Computed values

At the r2SCAN+rVV10 level, a shorted capacitor of wurtzite AlN (0001) between W(110) electrodes (8 cation planes thick, bcc W strained to fit the film, abrupt single-domain model, polarized from bottom to top, with one N vacancy in the layer of cation plane 6 from the bottom, one per 42 Å², neutral cell) (remark: not checked against measurements) shows a relaxed d_min(vac–Al) of 1.90 Å.